| Compound | Symmetry | System | Functional | Remark | Result |
|---|---|---|---|---|---|
| rhombohedral AlCl3 | R-3 | under 3 GPa pressure | r2SCAN+D3(BJ) | without LO-TO splitting | highest zone-center phonon 459 cm-1 |
| Sn$_{2}$HfSiO$_{8}$ | C2/m, #12 | - | DFT (r2SCAN) | - | transverse speed of sound in a polycrystal 4.037 km/s; elastic Debye temperature 602.3 K |